Computed values

Q: What does r2SCAN meta-GGA give for tetragonal YCoNiP2 (space group I-4m2, no. 119)?
A: The P 3p electron count per atom (filled states) is 3.7 and the DOS-weighted average of E − E_F over occupied P 3p states is -5.50 eV.

Q: What does r2SCAN meta-GGA give for hexagonal Ca6VN5 (space group P63/mcm, no. 193)?
A: The V 3d electron count per atom (filled states) is 3.5, the occupied V 3d band centre relative to the VBM is -2.51 eV, the N 2p electron count per atom (filled states) is 4.7 and the occupied N 2p band centre relative to the VBM is -2.19 eV.

Q: What does r2SCAN+rVV10 give for cubic Ag3TaTe4 (space group P-43m, no. 215)?
A: The Ag 4d electron count per atom (filled states) is 9.8, the occupied Ag 4d band centre relative to the VBM is -4.41 eV, the Ta 5d electron count per atom (filled states) is 4.0, the occupied Ta 5d band centre relative to the VBM is -2.50 eV, the Te 5s electron count per atom (filled states) is 1.8 and the occupied Te 5s band centre relative to the VBM is -11.23 eV.

Q: What does r2SCAN+rVV10 give for Ba4AuSe3 (space group Pmmm)?
A: The Ba 5p electron count per atom (filled states) is 6.0, the DOS-weighted average of E − E_F over occupied Ba 5p states is -14.42 eV, the Au 5d electron count per atom (filled states) is 9.9, the DOS-weighted average of E − E_F over occupied Au 5d states is -5.02 eV, the Se 4p electron count per atom (filled states) is 5.4 and the DOS-weighted average of E − E_F over occupied Se 4p states is -3.32 eV.

Task: estimate the r2SCAN+U result for Pb8Fe3F24 (space group P-1).
Answer: Pb 6s electron count per atom (filled states) 1.9, occupied Pb 6s band centre relative to the VBM -6.63 eV, Pb 6p electron count per atom (filled states) 0.7, occupied Pb 6p band centre relative to the VBM -5.58 eV, Fe 3d electron count per atom (filled states) 5.7 and occupied Fe 3d band centre relative to the VBM -6.25 eV

Q: What does r2SCAN+rVV10 give for BiGaSe3 (space group P21/m)?
A: The Bi 6s electron count per atom (filled states) is 2.0, the occupied Bi 6s band centre relative to the VBM is -10.27 eV, the Bi 6p electron count per atom (filled states) is 2.3, the Ga 4s electron count per atom (filled states) is 1.0, the occupied Ga 4s band centre relative to the VBM is -7.32 eV and the Ga 4p electron count per atom (filled states) is 1.7.

Task: estimate the r2SCAN meta-GGA result for monoclinic Hf2Zr4In3C3 (space group C2/c, no. 15).
Answer: Hf 5d electron count per atom (filled states) 2.9, Zr 4d electron count per atom (filled states) 2.9, DOS-weighted average of E − E_F over occupied Zr 4d states -2.43 eV, In 5s electron count per atom (filled states) 1.2, DOS-weighted average of E − E_F over occupied In 5s states -5.25 eV and In 5p electron count per atom (filled states) 2.2

Q: What does r2SCAN+rVV10 give for orthorhombic GeOF2 (space group Pnna, no. 52)?
A: The F 2p electron count per atom (filled states) is 5.5 and the occupied F 2p band centre relative to the VBM is -2.45 eV.

Task: estimate the r2SCAN+rVV10 result for monoclinic C8H8F6N2O4S2 (space group Cc, no. 9).
Answer: C 2p electron count per atom (filled states) 2.5, occupied C 2p band centre relative to the VBM -5.31 eV, H 1s electron count per atom (filled states) 0.6, occupied H 1s band centre relative to the VBM -5.63 eV, O 2p electron count per atom (filled states) 4.8 and occupied O 2p band centre relative to the VBM -3.16 eV

Task: estimate the r2SCAN+rVV10 result for UBrCl2 (space group Cmcm).
Answer: U 6d electron count per atom (filled states) 1.7, U 5f electron count per atom (filled states) 3.2, occupied U 5f band centre relative to the VBM -0.18 eV, Br 4p electron count per atom (filled states) 5.3, occupied Br 4p band centre relative to the VBM -3.75 eV and Cl 3p electron count per atom (filled states) 5.3

Q: What does r2SCAN meta-GGA give for Mn4GaSe8 (space group F-43m)?
A: The Mn 3d electron count per atom (filled states) is 5.3, the DOS-weighted average of E − E_F over occupied Mn 3d states is -3.65 eV, the Ga 4s electron count per atom (filled states) is 1.1, the DOS-weighted average of E − E_F over occupied Ga 4s states is -8.12 eV, the Ga 4p electron count per atom (filled states) is 1.7 and the Se 4p electron count per atom (filled states) is 4.6.

Task: estimate the r2SCAN meta-GGA result for rhombohedral Nb7Zn6 (space group R-3m, no. 166).
Answer: Nb 4d electron count per atom (filled states) 4.5, DOS-weighted average of E − E_F over occupied Nb 4d states -1.87 eV, Zn 3d electron count per atom (filled states) 9.9 and DOS-weighted average of E − E_F over occupied Zn 3d states -7.41 eV

Task: estimate the r2SCAN+rVV10 result for As2S3 (space group R-3m).
Answer: As 4s electron count per atom (filled states) 1.9, occupied As 4s band centre relative to the VBM -10.26 eV, As 4p electron count per atom (filled states) 2.6, S 3p electron count per atom (filled states) 4.4 and occupied S 3p band centre relative to the VBM -3.30 eV

Task: estimate the r2SCAN meta-GGA result for tetragonal Pd9Ga2Te (space group P4/mmm, no. 123).
Answer: Te 5s electron count per atom (filled states) 1.8, DOS-weighted average of E − E_F over occupied Te 5s states -12.42 eV, Te 5p electron count per atom (filled states) 3.7 and DOS-weighted average of E − E_F over occupied Te 5p states -5.55 eV

Q: What does r2SCAN+U give for monoclinic bismuth nickelate (space group P21/m, no. 11)?
A: The Bi 6s electron count per atom (filled states) is 1.5, the occupied Bi 6s band centre relative to the VBM is -8.93 eV, the Bi 6p electron count per atom (filled states) is 1.2, the occupied Bi 6p band centre relative to the VBM is -4.49 eV, the Ni 3d electron count per atom (filled states) is 8.2 and the occupied Ni 3d band centre relative to the VBM is -2.93 eV.

Task: estimate the r2SCAN+rVV10 result for orthorhombic C14H9CuN6S (space group Ama2, no. 40).
Answer: Cu 3d electron count per atom (filled states) 9.6, occupied Cu 3d band centre relative to the VBM -1.16 eV, C 2p electron count per atom (filled states) 2.4, occupied C 2p band centre relative to the VBM -6.32 eV, N 2p electron count per atom (filled states) 3.4 and occupied N 2p band centre relative to the VBM -5.19 eV

Q: What does r2SCAN meta-GGA give for tetragonal Ti3WNi2 (space group P4/mmm, no. 123)?
A: The Ti 3d electron count per atom (filled states) is 2.9, the DOS-weighted average of E − E_F over occupied Ti 3d states is -2.06 eV, the W 5d electron count per atom (filled states) is 5.2, the DOS-weighted average of E − E_F over occupied W 5d states is -2.02 eV, the Ni 3d electron count per atom (filled states) is 8.8 and the DOS-weighted average of E − E_F over occupied Ni 3d states is -2.48 eV.

Task: estimate the r2SCAN+rVV10 result for tetragonal Cs5IBr4 (space group I4/mmm, no. 139).
Answer: Cs 5p electron count per atom (filled states) 6.0, occupied Cs 5p band centre relative to the VBM -6.74 eV, I 5p electron count per atom (filled states) 5.8, occupied I 5p band centre relative to the VBM -0.36 eV, Br 4p electron count per atom (filled states) 5.8 and occupied Br 4p band centre relative to the VBM -0.71 eV

Q: What does r2SCAN+rVV10 give for orthorhombic Fr4RbBr5 (space group Immm, no. 71)?
A: The Rb 4p electron count per atom (filled states) is 6.0, the occupied Rb 4p band centre relative to the VBM is -8.93 eV, the Br 4p electron count per atom (filled states) is 5.8 and the occupied Br 4p band centre relative to the VBM is -0.34 eV.

Q: What does r2SCAN+U give for orthorhombic Fe2ScOsO8 (space group Cmmm, no. 65)?
A: The Fe 3d electron count per atom (filled states) is 5.6, the occupied Fe 3d band centre relative to the VBM is -6.02 eV, the Sc 3d electron count per atom (filled states) is 1.1, the occupied Sc 3d band centre relative to the VBM is -3.52 eV, the Os 5d electron count per atom (filled states) is 4.9 and the occupied Os 5d band centre relative to the VBM is -5.78 eV.

Task: estimate the r2SCAN meta-GGA result for tetragonal Ca2Au4InGa3 (space group P-4m2, no. 115).
Answer: Ga 4s electron count per atom (filled states) 1.4, DOS-weighted average of E − E_F over occupied Ga 4s states -6.51 eV, Ga 4p electron count per atom (filled states) 2.6 and DOS-weighted average of E − E_F over occupied Ga 4p states -3.15 eV

Task: estimate the r2SCAN+U result for rhombohedral CrSnO2 (space group R-3m, no. 166).
Answer: Cr 3d electron count per atom (filled states) 4.1, DOS-weighted average of E − E_F over occupied Cr 3d states -3.63 eV, Sn 5s electron count per atom (filled states) 1.5, DOS-weighted average of E − E_F over occupied Sn 5s states -6.73 eV, Sn 5p electron count per atom (filled states) 1.9 and DOS-weighted average of E − E_F over occupied Sn 5p states -4.73 eV

Task: estimate the r2SCAN meta-GGA result for tetragonal LaAu8Zn4 (space group I4/mmm, no. 139).
Answer: La 5d electron count per atom (filled states) 2.4, DOS-weighted average of E − E_F over occupied La 5d states -3.41 eV, La 4f electron count per atom (filled states) 0.2, DOS-weighted average of E − E_F over occupied La 4f states -2.70 eV, Au 5d electron count per atom (filled states) 9.7 and DOS-weighted average of E − E_F over occupied Au 5d states -4.81 eV

Task: estimate the r2SCAN+U result for orthorhombic BaPr2NiO5 (space group Immm, no. 71).
Answer: Ba 5p electron count per atom (filled states) 5.9, occupied Ba 5p band centre relative to the VBM -11.86 eV, Pr 5d electron count per atom (filled states) 1.3, occupied Pr 5d band centre relative to the VBM -2.68 eV, Ni 3d electron count per atom (filled states) 8.2 and occupied Ni 3d band centre relative to the VBM -2.81 eV